compound; space group; case; method; result; experimental value
Ba₂NbO₆Zr; P4/mmm; -; DFT-PBE; electronic DOS in a window of about ±0.2 eV centered on the Fermi energy 0.264 states/eV per atom; -
GaInO₃; I4/mcm; at p = 12 GPa; DFT-PBEsol; theoretical electronic band gap 0.57 eV; GaInO3 (β-Ga2O3 type, C2/m) at ambient pressure: band gap = 3.3 eV (approximate)
AlI₂Pd₄Ti; Imm2; biaxially strained by +2.4% in the (001) plane; DFT (LDA); electronic DOS in a window of about ±0.2 eV centered on the Fermi energy 0.670 states/eV per atom; -
Ge₂Si₃; R-3m; biaxially strained by +4.5% in the (11-20) plane; PET-OMAD-S (machine-learned potential); "strain energy per atom 41.54 meV/atom; mean biaxial stress (tension positive) 6.602 GPa"; -